| Compound | Symmetry | System | Theory | Remark | Result | measured |
|---|---|---|---|---|---|---|
| GaIrS(011) | Pmn2_1 | terminated by a half-occupied layer of Ga over S and Ir, from the bulk band edges | r²SCAN | - | ionization energy 5.62 eV | - |
| In4Pd2Y5(010) | Pbam | terminated by In over Y and, on the other side, terminated by Y over In and Y | r²SCAN | - | mean surface energy 1.23 J/m²; mean tensile surface stress averaged over directions 0.9 N/m | - |
| CaPdPb | P-62m | (10-10) surface, ending in Ca over Pd | r²SCAN | - | work function 3.18 eV | - |
| Co2Ir | Cm | (100) surface, ending in Co over Ir | r²SCAN | - | work function 4.72 eV | - |
| antifluorite Rb2S | Fm-3m | (110) surface, ending in Rb2S over Rb2S | r2SCAN+rVV10 | - | outer atoms move out from slab middle (S) -0.17 Å; outer atoms move out from slab middle (Rb) 0.03 Å | - |
| AsTeSe4 | C2/m | (201) surface, ending in half a plane of Se over Te and, on the other side, ending in half a plane of Se over Se and As | r2SCAN+rVV10 | - | mean surface energy 0.30 J/m²; mean tensile surface stress averaged over directions -1.3 N/m | - |
| YGe0.233Ga0.767 | Cmcm | random alloy | r²SCAN | - | formation energy -0.83 eV per atom | - |
| zinc-blende BeSe | F-43m | N_Se center, growth conditions giving the lowest defect formation energy | r2SCAN with HSE06 band edges | - | formation energy with Fermi level in mid gap 1.16 eV | - |
| cubic Cl3MnRb(211) | - | terminated by a half-occupied layer of Cl over RbMnCl | r2SCAN+U | - | moment within spheres of topmost atoms (Mn) 4.24 μB | - |
| BaPd2Sb2(101) | P4/nmm | terminated by PdSb over PdSb and 2 Ba | r²SCAN | - | outer atoms move out from slab middle (Pd) -0.16 Å; outer atoms move out from slab middle (Sb) -0.03 Å | - |
| Au4CeSi2(110) | Cmmm | terminated by Au over Ce | r²SCAN | - | work function 3.85 eV | - |
| SrCr2(P2O7)2 | P-1 | (001) surface, ending in half a plane of SrCr over O | r2SCAN+U | - | empty surface states below conduction bottom 1.27 eV; tensile surface stress averaged over directions 1.0 N/m | - |
| Cd2Si2AsP3 | C2 | P vacancy, site 4c at 0.25 0.24 0.3 | r2SCAN with HSE06 band edges | further charges may be stable | zero phonon line (hole capture at charge -1) 0.98 eV; relaxation energy (hole capture at charge -1) 0.16 eV; mean phonon energy (hole capture at charge -1) 32 meV; lower bound on the Huang Rhys factor (hole capture at charge -1) 4.9; classical barrier to nonradiative capture (hole capture at charge -1) 1.08 eV; emission peak if radiative (hole capture at charge -1) 0.82 eV | - |
| LuVxNi1−xO3 (x = 0.75) | Pnma | random alloy | HSE | - | calculated band gap 1.67 eV | - |
| Al3InN4 | Cm | Va_In center | r2SCAN with HSE06 band edges | - | transition level above valence band (+3/+2) 0.58 eV; transition level below conduction band (+3/+2) 2.92 eV; transition level above valence band (0/-1) 1.72 eV; transition level below conduction band (0/-1) 1.79 eV; transition level above valence band (-2/-3) 2.99 eV; transition level below conduction band (-2/-3) 0.52 eV | - |
| AgBiO3 | R-3 | (10-11) surface, ending in half a plane of Ag over O | r²SCAN | - | work function 6.40 eV | - |
| Ni3Fe4(PO4)6 | P-1 | (001) surface, ending in half a plane of O over FeO, from the bulk band edges | HSE | - | electron affinity 4.80 eV | - |
| AgGaSe4Zn2(110) | I-42m | terminated by AgGaSe2 over Se, from the bulk band edges | r²SCAN | - | ionization energy 5.72 eV | - |
| GePtSe | Pca2_1 | Sb_Se center | r2SCAN with HSE06 band edges | - | unpaired electrons (charge 0) 1; unpaired electrons (charge -1) 0.00 | - |
| Ca3Ga4Ni4(211) | I-43m | terminated by Ga over 2 Ga | r²SCAN | - | work function 3.63 eV | - |
| 2H-MoSe2 | - | H_i center, growth conditions giving the lowest defect formation energy | r2SCAN+rVV10 with HSE06 band edges | - | formation energy with Fermi level at valence band top (charge +1) 0.93 eV; formation energy with Fermi level at valence band top (charge 0) 1.98 eV; formation energy with Fermi level at valence band top (charge -1) 3.37 eV | - |
| Cu2HgSSe3Si(11-1) | Cm | terminated by a half-occupied layer of Hg over S, from the bulk band edges | HSE | - | ionization energy 5.41 eV | - |
| monoclinic HfO2 | - | C_O-C_O | HSE | C_O–C_O(+8) may not be converged; the host may rearrange around C_O–C_O(+8); a level of C_O–C_O may be missing; shallow levels aren't counted | highest stable charge 8 e | - |
| Ti(001) | Fmmm | terminated by Ti over Ti | r²SCAN | - | surface energy 1.79 J/m² | Ti (phase not stated): mean surface energy 1.69 J/m² (solid-vapor, at the melting point) |
| BeTe2Zn(010) | Pmn2_1 | terminated by ZnTe over BeTe | r2SCAN+rVV10 | - | calculated gap at face 2.09 eV | - |
| CaMoO4 | I41/amd | (110) surface, ending in 2 O over CaMo | r²SCAN | - | surface energy 0.58 J/m² | - |
| Bi3Cl7S | P3m1 | - | HSE | - | calculated layer band gap 3.39 eV | - |
| WSe2 | P63/mmc | Sb migration by the interstitial mechanism, bulk 2H, charge 0, unpaired electrons: 1 | HSE | r2SCAN's barrier changed by -0.13 eV from the smaller supercell to the larger, so it may not be converged in the cell's size | migration barrier (within the (0 0 1) plane) 0.50 eV | - |
| Ba4Fe3Se10(001) | P2_1/c | terminated by Se over Ba | r2SCAN+rVV10 | - | tensile surface stress averaged over directions 0.5 N/m | - |
| URh2Ge2 | I4/mmm | (101) surface, ending in Rh over Ge | r²SCAN | - | work function 4.70 eV | - |
| α-Al2O3 | R-3c | Zr on Al's site next to interstitial H | r²SCAN | - | metastable transition level above valence band (+2/+1) 4.36 eV; metastable transition level above valence band (+1/0) 2.36 eV | - |
| Bi2AsS2 | C2/m | Br on S's site, site 4i at 0.47 0 0.76 | HSE | - | transition level above valence band (+1/0) 0.68 eV; transition level below conduction band (+1/0) 0.00 eV | - |